Computed values

Formula, System, Functional, Remark, Ionisation energy (polarization's positive face) [eV], Ionisation energy (polarization's negative face) [eV], Electron affinity (polarization's positive face) [eV], Electron affinity (polarization's negative face) [eV], Calculated band gap (counting any surface states) [eV]
a free-standing (011) film of 8 cation layers cut from polar orthorhombic (Pca21) HfO2, "polar axis c, bare, faces named by its polarization as cut", HSE06 on r2SCAN+rVV10 geometries, "not checked against measurements; the film left that phase as it relaxed, and what it became depends on the search; the k-mesh can miss a band edge", 6.85, 6.85, 1.38, 1.38, 5.47
a free-standing (001) film of 6 cation layers cut from polar orthorhombic (Pca21) ZrO2, "polar axis c, at +1.5% biaxial strain, bare, faces named by its polarization as cut", HSE06 on r2SCAN+rVV10 geometries, "not checked against measurements; the film left that phase as it relaxed, and what it became depends on the search; the k-mesh can miss a band edge", 8.31, 8.31, 3.25, 3.25, 5.06